DFT results

magnesium sesquicarbide (Mg2C3) (space group C2/m, monoclinic), cadmium substituting for magnesium (Cd_Mg), 1 in 24 / HSE06 / substitution energy: 2.18 eV
Mg3Pd4Sb (space group R-3m, rhombohedral), bismuth substituting for antimony (Bi_Sb), 1 in 4 / PBEsol / substitution energy: 0.71 eV
tantalum disilicide (TaSi2) (space group P3_112, trigonal), tin substituting for tantalum (Sn_Ta), 1 in 9 / HSE06 / substitution energy: 5.83 eV
BaGaP2O8 (space group C2/m, monoclinic), sulfur substituting for phosphorus (S_P), 1 in 8 / PBEsol (remark: doubtful: the cell isn't fully relaxed) / substitution energy: 1.09 eV
mercuric oxide (HgO) (space group P3_221, trigonal), iridium substituting for mercury (Ir_Hg), 1 in 12 / rVV10 / substitution energy: 1.58 eV
Mn5Al8 (space group R3m, rhombohedral), nickel substituting for manganese (Ni_Mn) (next to 8 Al and 4 Mn), 1 in 10 / optB88-vdW (remark: doubtful: it includes the strain energy of another functional's geometry) / substitution energy: -0.34 eV
beta-NaFeO2-type magnesium silicon nitride, rhodium substituting for magnesium (Rh_Mg), 1 in 8 / LDA (remark: doubtful: it includes the strain energy of another functional's geometry) / substitution energy: 5.21 eV
4H-tin disulfide, rhodium substituting for tin (Rh_Sn), 1 in 8 / rVV10 / substitution energy: 0.15 eV
TaPt12In3 (space group P4/mmm, tetragonal), germanium substituting for indium (Ge_In) (site 1 of 2), 1 in 6 / r²SCAN+SOC (remark: doubtful: it includes the strain energy of another functional's geometry) / substitution energy: 0.85 eV
In2GaAlP4 (space group Amm2, orthorhombic), sulfur substituting for phosphorus (S_P) (next to 2 Ga and 2 In), 1 in 24 / r²SCAN+D4 (remark: doubtful) / substitution energy: 0.33 eV
BaAg2Bi2 (space group P-1), In substituting for Ag (6-fold site), 1 in 12 / MACE-MPA-0 (machine-learned potential) / substitution energy: 0.18 eV
ScTi3Fe8 (space group R3m, rhombohedral), manganese substituting for iron (Mn_Fe) (site 1 of 4), 1 in 24 / r2SCAN (remark: doubtful) / substitution energy: 0.20 eV
chalcopyrite magnesium silicon arsenide, palladium substituting for magnesium (Pd_Mg), 1 in 16 / HSE06 (remark: doubtful: it includes the strain energy of another functional's geometry) / substitution energy: 1.41 eV
AgTaS3 (space group Cmcm, orthorhombic), magnesium substituting for silver (Mg_Ag), 1 in 6 / PBEsol / substitution energy: -1.73 eV
NbRu2Al (space group Fm-3m, cubic), palladium substituting for aluminum (Pd_Al), 1 in 8 / HSE06 / substitution energy: 4.03 eV
Al4Zr2C5 (space group R-3m, rhombohedral), chlorine substituting for carbon (Cl_C) (next to 3 Al and 3 Zr), 1 in 20 / PET-MAD-S 1.6 (machine-learned potential) / substitution energy: -0.16 eV
TaCrGaC (space group P-6m2, hexagonal), tungsten substituting for tantalum (W_Ta), 1 in 8 / r2SCAN / substitution energy: 1.05 eV
Ag5Al7 (space group P2/m, monoclinic), silicon substituting for aluminum (Si_Al) (next to 7 Ag and 5 Al), 1 in 14 / LDA (remark: doubtful: it includes the strain energy of another functional's geometry) / substitution energy: 0.66 eV
orthorhombic calcium titanate (space group Pnma, orthorhombic), yttrium substituting for calcium (Y_Ca), 1 in 8 / SevenNet-0 (machine-learned potential) / substitution energy: -1.12 eV
BeCd2O3 (space group Cmc2_1, orthorhombic), mercury substituting for cadmium (Hg_Cd), 1 in 16 / PBEsol / substitution energy: 1.61 eV
Al8C3N4 (space group R-3m, rhombohedral), iron substituting for aluminum (Fe_Al) (next to 1 C and 3 N), 1 in 24 / r2SCAN / substitution energy: 2.87 eV
YAl3C3 (space group P6_3/mmc, hexagonal), lead substituting for aluminum (Pb_Al) (3-fold site), 1 in 18 / MACE-MPA-0+D3(BJ) (machine-learned potential) / substitution energy: 4.88 eV
GaAlNP (space group P-4m2, tetragonal), carbon substituting for nitrogen (C_N), 1 in 8 / r2SCAN / substitution energy: 2.40 eV
La9ScSn2 (space group P4/mmm, tetragonal), indium substituting for tin (In_Sn), 1 in 4 / TM (remark: doubtful: it includes the strain energy of another functional's geometry) / substitution energy: 0.84 eV